First-principles data

| formula | symmetry | case | method | remark | result |
|---|---|---|---|---|---|
| InF3(01-12) | - | reaction In* + 3 F* + iPrOH(g) → In vacancy + InF2(OiPr)(g) + HF(g) at a top In atom (originally bonded to 6 F), 1.17 nm² cell | ωB97M-V//r2SCAN+rVV10 | r2SCAN+rVV10 missed its lab check on which materials etch | overall reaction energy per atom removed 5.07 eV |
| molybdenum | Im-3m | decohesion at a (100) layer of beryllium atoms substituting for molybdenum, Be coverage 2.52 atoms nm⁻² or 1 per 4 primitive 1×1 cells, no net cell charge, cleavage through a 1.58 Å interlayer gap | r2SCAN | r2SCAN probably overstates the clean faces' magnetism | largest atomic magnetic moment (at a rigid opening of 2.2 Å) 0.90 μB; largest atomic magnetic moment (rigidly separated, far apart) 1.10 μB |
| Al2SiO5 glass | - | one Ne atom, at one cell's bottleneck, in a ring of 2 Al, 3 Si and 5 O atoms, centred 1.62 Å from the nearest atom of the undisturbed glass, closest contact Ne to O 2.20 Å, at the transition state | r2SCAN+rVV10 | a learned potential made the glass | Bader charge of Ne -0.06 e; largest displacement of an atom of the glass 0.58 Å; strain energy of the glass 0.56 eV |
| reaction H2* → 2 H* on Al-terminated γ-TiAl(110) precovered with 4.4 N(CH3)2 per nm² | - | 1.37 nm² of surface per periodic cell | r2SCAN+rVV10//rev-vdW-DF2 | the same calculation in rev-vdW-DF2 missed its lab check on clean surfaces' barriers; the saddle is mainly another motion than the bond's breaking; the slab's lower magnetic state isn't used | activation barrier from the adsorbed reactant 0.58 eV; reverse activation barrier from the separately adsorbed products 2.30 eV; energy of the transition state relative to the gas-phase reactant 0.51 eV |